LDA predicts that Li3As (space group Fm-3m) has a bulk modulus B of 47 GPa.